DFT results

LAK on r²SCAN geometries run on amorphous InGaZnO₄ (a-InGaZnO₄), O atom (bonded to 2 In and 2 Zn; 3.44 Å from the defect) at interstitial H (charge +1; as a hydroxyl; nearest metals Ga at 2.5 Å, Zn at 2.6 Å, Zn at 2.7 Å, In at 2.7 Å and Zn at 3.1 Å) (remark: such values missed their lab check; a learned potential made the glass) finished: nuclear quadrupole coupling constant C_Q of ¹⁷O = -1.44 MHz